compound, symmetry, system, functional, remark, result
amorphous SiO2 with 4.1 OH per 100 Å² of surface, -, "MoO2Cl2 adsorbed on a full inhibitor layer of methanesulfonic acid (bound by MeSO3H + OH* → CH3SO3* + H2O; 3.4 per nm²), 1.45 nm² cell, gas at 10 Pa", transition-state theory on HSE06-D3(BJ)//r2SCAN+rVV10, not checked against measurements; one patch of a glass that a learned potential made; the slab has a lower form; with estimated vibrations, "lg θ_eq for molecular adsorption at 400 °C, with no reactions considered -8.0"
amorphous oxide with a metal composition of In:Ga:Zn = 1:3:2, -, "Zn atom (neighbours O at 1.88, 2.02 and 2.27 Å; H at 1.57 Å; nearest metal Zn at 3.11 Å; 1.57 Å from the defect) at an O vacancy holding two H (charge 0; as two H on metals; the missing O was bonded to 1 Ga and 3 Zn; nearest metals Ga at 1.8 Å, Zn at 2.0 Å, Zn at 2.2 Å, Zn at 2.2 Å and Ga at 3.0 Å)", HSE06 on r2SCAN geometries, "such values missed their lab check; a learned potential made the glass; the sign means little, as η is near 1", ⁶⁷Zn quadrupole coupling C_Q (eQV_zz/h) 38.9 MHz; quadrupolar asymmetry parameter η_Q 0.92
RuF4 on Ru(0001), -, -, detailed balance with unit sticking on RPBE//rev-vdW-DF2, "the same calculation in rev-vdW-DF2 missed its lab check on binding energies; some starts fell apart, so it may be short-lived", log10 of the thermal desorption rate constant k_des in s⁻¹ at 200 °C -6.8; log10 of the thermal desorption rate constant k_des in s⁻¹ at 300 °C -2.5; log10 of the thermal desorption rate constant k_des in s⁻¹ at 400 °C 0.6
a-InGaZnO4 cooled at a rate of 270 × 10¹² K/s, -, "O atom (bonded to 1 Ga and 3 Zn; to 1 Ga and 2 Zn without the defect; 3.93 Å from the defect) at an O vacancy holding two H (charge +2; as one H on metal and a hydroxyl; the missing O was bonded to 2 In and 1 Ga; nearest metals Ga at 1.8 Å, In at 2.4 Å, Zn at 2.9 Å, In at 3.0 Å and In at 3.7 Å)", HSE06 on r2SCAN geometries, such values missed their lab check; a learned potential made the glass, ¹⁷O C_Q -3.17 MHz
"otherwise clean silicon(001)-2×1, strained by −3.0% in-plane", -, "reaction BH2* → BH* + H* (decomposition of an adsorbed fragment; the group's H moves to a surface Si atom that is three or more bonds from its site, and its B atom bonds to a surface Si atom that is two bonds from its site) at the two atoms of one dimer (Si-BH2 and Si-H), 2.22 nm² cell", r2SCAN+rVV10, "a state with two lone dangling bonds may have a lower, spin-polarized form; the surface rearranged as it relaxed", new H-Si bond length in the product 1.49 Å; new B-Si bond length in the product 1.98 Å
pair of neutral Rh and Hf atoms in vacuum, -, "lowest electronic state found, spin-unrestricted", scalar-relativistic r2SCAN, "spin-contaminated, so the true ground state's may differ", net unpaired electron count at an internuclear distance of 0.9 Å 1; net unpaired electron count at an internuclear distance of 1.2 Å 1
3C-SiC, F-43m, "Fe diffusing interstitially, path: the lowest for long-range travel, charge 0", hybrid DFT (HSE06), not checked against measurements, "lowest principal value of the elastic dipole difference, saddle point minus orientation-averaged ground state (positive = expansive) -6.8 eV; ΔP_2 (ΔP_1 ≤ ΔP_2 ≤ ΔP_3), principal values of the saddle-point elastic dipole minus the orientation-averaged ground-state dipole, positive = expansive 6.1 eV; largest eigenvalue of ΔP_ij = P_ij(saddle) − ⟨P_ij(ground state)⟩ averaged over orientations (positive for lattice expansion) 22.7 eV"
wurtzite GaN, P63mc, "Zr on Ga's site, charge +1, no free-carrier scattering, 1e20 defects/cm³, averaged over directions", r2SCAN + T-matrix and Boltzmann transport, this method missed its lab check on dopants that give free carriers; the defect's scattering is probably a little low, "thermal conductivity (lattice part, 200 K) 221 W/m·K; thermal conductivity (lattice part, 400 K) 119 W/m·K; thermal conductivity (lattice part, 600 K) 82.4 W/m·K"
COS on the hydroxylated (-111) facet of monoclinic-phase HfO2 bearing both terminal (2.3 nm⁻²) and bridging (2.3 nm⁻²) OH, -, "coverage 0.76 per nm², intact", HSE06-D3//r2SCAN+rVV10, "not checked against measurements; at best metastable, as a reacted form is lower in r2SCAN+rVV10", adsorption energy (negative if bound) -0.89 eV
"N-doped amorphous In-Ga-O (one N_O, In:Ga = 2:1)", -, "at an O site originally bonded to Ga at 1.87 Å, Ga at 1.89 Å, In at 2.41 Å, In at 2.47 Å", DFT (r2SCAN), "a learned potential made the glass; not checked against measurements, and a related check on crystals missed; one site in one model", "O-vacancy filling reaction energy vs. ½N2 (q_empty = 0, q_filled = -1, E_F at CBM, favorable below zero) -0.64 eV; O-vacancy filling reaction energy vs. ½N2 (q_empty = +2, q_filled = -1, E_F at CBM, favorable below zero) 0.25 eV"
hydroxylated α-Al2O3(0001) slab carrying 15.3 bridging OH groups per square nanometer of surface, -, "Si atom (in C3H9Si; bonded to 3 C, and to O of the surface) of the adsorbed product of the step O-H* + SiMe3Cl → O-SiMe3* + HCl, coverage 0.73 per nm²", r2SCAN+rVV10, the product may have lower forms, distance from Si to its nearest bonded C neighbour 1.87 Å; longest Si-C bond distance 1.89 Å; Si(adsorbate)-O(surface) bond distance 1.66 Å; height above the topmost non-hydrogen atom of the adsorbate-free surface 1.8 Å
the reactant complex of the gas-phase reaction HfI4 + HOSiH2OSiH2OH → Hf(OSiH2OSiH2OH)I3 + HI, -, singlet; second reactant: a molecular model of a pair of neighbouring silanols; surface modeled: silica, r2SCAN-D4//ωB97X-D3(BJ), not checked against measurements, "enthalpy minus the summed enthalpies of the isolated reactants, all at 298 K -98.1 kJ mol⁻¹"
amorphous oxide with a metal composition of In:Ga:Zn = 1:1:4, -, "Zn atom (bonded to 4 O; 3.38 Å from the defect) at an O vacancy (charge +2; the missing O was bonded to 1 In, 1 Ga and 1 Zn; nearest metals In at 2.2 Å, Zn at 2.3 Å, Ga at 2.8 Å, Zn at 3.1 Å and Zn at 3.4 Å)", DFT (r2SCAN), such values missed their lab check; a learned potential made the glass, ⁶⁷Zn quadrupole coupling C_Q (eQV_zz/h) -11.9 MHz; quadrupolar asymmetry parameter η_Q 0.72
"the aqueous conversion of [TiOF3(OH)]²⁻ (distorted square pyramidal, singlet) to [TiF3(OH)3]²⁻ (octahedral, singlet)", -, balanced by liquid water, LC-ωPBE-D3(BJ)/SMD//B3LYP-D4 with no outer waters, not checked against measurements, Gibbs energy change under standard-state conditions at 25 °C 27.4 kJ mol⁻¹
bare Mo(110) surface, -, "MoO2Cl2 adsorbed on a full inhibitor layer of acetylacetone (enol) (bound by Hacac → C5H7O2* + ½ H2; 3.3 per nm²), less one molecule per cell,, 1.54 nm² cell, gas at 10 Pa", transition-state theory on optB88-vdW//r2SCAN+rVV10, not checked against measurements; its electronic state is in doubt; with estimated vibrations, "lg θ_eq for molecular adsorption at 400 °C, with no reactions considered 0.0"
H-terminated Si0.5Ge0.5(100)-(2×1) (one H per dimer atom), -, "band of the bend of GeH bonded to three Si (2 modes per cell), 1.2 nm² cell", r2SCAN+rVV10, one random arrangement of the alloy, lowest harmonic frequency in the band 560 cm⁻¹; highest harmonic normal-mode frequency within the band 575 cm⁻¹
BN, F-43m, "B vacancy defect, charge 0, spin 3/2, about Td symmetry, nucleus: B with 4 N at 1.56 Å, 2.97 Å from the atom with the most spin, mean of 6 alike", hybrid DFT (HSE06), -, C_Q(¹¹B) -0.03 MHz; net spin within the atom's Voronoi cell 0.000 electrons
"HfCp2Me2 adsorbed on hydroxylated monoclinic ZrO2(-111), with 4.5 bridging OH per nm²", -, "coverage 0.75 per nm², intact", r2SCAN+rVV10, a bond of the surface opens, net Bader charge of the adsorbate 0.05 e; ΔE_vac on adsorption -0.58 eV
"Ir(111), with a quarter layer of O in fcc hollows (2×2)", -, "Co atom (in C10H10Co2O4; bonded to 5 C and Co) of reacted dicobalt hexacarbonyl tert-butylacetylene (split into C10H10Co2O4 (on Ir), CO (on Ir and O) and CO2 (with O from the slab, with no bond to the surface)), coverage 0.98 per nm²", PBEsol ΔSCF on r2SCAN+rVV10 geometries, not checked against measurements; other products may be lower; less sure for a transition metal in a compound, "core-level Co 2p3/2 binding-energy shift (relative to Co bonded to 5 C and Co in gaseous CCTBA, after adding the adsorbate-free surface's work function) -2.10 eV"
β-Si3N4, P63/m, "Nb on Si's site, net spin 1 μB at charge -2 and 0 μB at charge -3", HISS, one charge is never the lowest (negative U); such values missed their lab check, "relaxation energy in charge state -2, from the equilibrium geometry of charge state -3 2.21 eV; relaxation energy in charge state -3, from the equilibrium geometry of charge state -2 0.96 eV"
bare W(110) surface, -, "reaction C5H7O2* + NH3 → Hacac + NH2* at a full inhibitor layer of acetylacetone (enol) (bound by Hacac → C5H7O2* + ½ H2; 2.7 per nm²), 1.48 nm² cell", optB88-vdW//r2SCAN+rVV10, r2SCAN+rVV10 missed its lab check on layers' densities and losses, activation barrier from the adsorbed state 0.90 eV; saddle-point energy relative to the isolated reactants 0.55 eV; reaction energy from the separated reactants to the adsorbed products 0.20 eV; reaction energy from the separated reactants to the separated products 1.70 eV; desorption energy E_des of the gas-phase product 1.50 eV
"the aqueous conversion of [CoCl4(H2O)2]⁻ (octahedral, singlet) to [CoCl4]⁻ (tetrahedral, quintet)", -, balanced by liquid water, ωB97M-V/SMD//B3LYP-D4 with 12 explicit outer waters and a learned potential's vibrations, "not checked against measurements; unsure by about 10 kJ/mol; a closed shell was kept, though an open one is lower", Gibbs energy change under standard-state conditions at 25 °C 33.0 kJ mol⁻¹
"initially bare Au(100), after adsorbing 11.9 Br per nm²", -, "removal of one surface atom as AuBr2(g), 1.34 nm² cell", r2SCAN+rVV10, "not checked against measurements; a rebuilt layer, which a real surface needn't reach; an upper bound", "energy cost of removal at the easiest site found, with any ligands abstracted from the surface 2.44 eV"
Al(CH3)2Cp adsorbed on Al-terminated RuAl(100), -, -, r2SCAN+rVV10//rev-vdW-DF2, the same calculation in rev-vdW-DF2 missed its lab check, "formation energy (against Al(CH3)2Cp(g)) -1.59 eV; ΔE_f (vs. Al(s), CH4(g), H2(g)) 6.30 eV"